Simulation summary

ordered K2CuAs0.5Sb0.5 [Amm2]; DFT (r2SCAN); volume 30.2 Å³ per atom